First-principles data

1. Ba2MgAsSb, (100) film, about 10 Å thick (on the ordered crystal's own axes), with Sr for the outermost Ba: DFT-LDA electron affinity 3.2 eV
2. HfO2 (space group C2/m), (010) facet, film thickness 11.8 Å: TM electron affinity 2.6 eV [measured: HfO2 (phase not stated): electron affinity 2.5 eV]
3. ZnTe, (110) facet, film thickness 8.6 Å: HSE06@PBE electron affinity 3.0 eV [measured: ZnTe (F-43m): electron affinity 3.5 eV (300 K)]
4. TiZr2S3Se3 (space group Cm), two-dimensional structure, 2 monolayers: r2SCAN+D3(BJ) electron affinity 5.5 eV
5. InAl4N5 (space group I-4), (100) surface, 7.1 Å film: r2SCAN meta-GGA electron affinity 5.1 eV
6. Mg5SrP4 (space group P-3m1), (11-20) facet, film thickness 4.2 Å: HLE16 electron affinity 2.9 eV
7. LaAuSn (space group F-43m), (110) surface, 9.7 Å film: r2SCAN+D3(BJ) electron affinity 3.3 eV
8. NiSr2O3Cl (space group P4/nmm), (100) facet, film thickness 7.6 Å: HISS electron affinity 4.8 eV
9. Zn2HgSe2Te (space group P3m1), (11-20) facet, film thickness 4.2 Å: HSE06 hybrid DFT electron affinity 3.4 eV
10. ordered Zr0.75Ti0.25S2 (space group R-3m), two-dimensional structure, 2 monolayers: HSE12s electron affinity 5.5 eV
11. Sr2UCu2S5 (space group C2/m), (010) surface, 7.8 Å film: r2SCAN meta-GGA electron affinity 3.9 eV
12. Ag2Au2AsF (space group Fdd2), (010) surface, 3.6 Å film: DFT (PBEsol) electron affinity 4.1 eV
13. ZrSSe (space group Pmn21), two-dimensional structure, 1-layer slab: HSE06+D3 electron affinity 5.0 eV
14. ordered InP0.4As0.2Sb0.4 (space group Imm2), (100) facet, film thickness 8.7 Å: SG4 electron affinity 3.8 eV
15. Hf3Lu4O12 (space group P-1), (010) facet, film thickness 12.1 Å: r2SCAN meta-GGA electron affinity 2.1 eV
16. In4Se3S, sheet: GAM (remark: doubtful) electron affinity 4.3 eV
17. ordered W0.5Mo0.5S1.5Se0.5 (space group Pm), two-dimensional structure, 1-layer slab: rev-vdW-DF2 (remark: doubtful) electron affinity 4.3 eV
18. Pt2SnO6 (space group C2/m), two-dimensional structure, 2 monolayers: rVV10 electron affinity 5.7 eV
19. AlIn2PSb2 (space group I-4m2), (100) facet, film thickness 6.6 Å: HSE06 hybrid DFT electron affinity 4.5 eV
20. ordered SnS1.5Se0.5 (space group Cm), two-dimensional structure, 1-layer slab: r2SCAN meta-GGA (remark: doubtful) electron affinity 5.3 eV
21. SnCdNaKS4 (space group I-4), (100) facet, film thickness 17.4 Å: SCAN+rVV10 electron affinity 4.0 eV
22. Tl5LaTe4 (space group C2/m), (110) facet, film thickness 8.9 Å: HSE06 hybrid DFT electron affinity 3.1 eV
23. Ge4C (space group C2/m), (110) surface, 14.4 Å film: BEEF-vdW electron affinity 4.5 eV
24. Bi5SbS2Te7 (space group Cm), two-dimensional structure, 2 monolayers: r2SCAN+rVV10 electron affinity 4.5 eV